Simulation summary

Within r2SCAN+rVV10, orthorhombic Sr₅Cd₂Sb₅F (Cmcm, orthorhombic) is found to have an electron occupation of the 2p subshell per fluorine atom of 5.8 and a DOS-weighted average of E − EF over occupied F 2p states of -6.37 eV.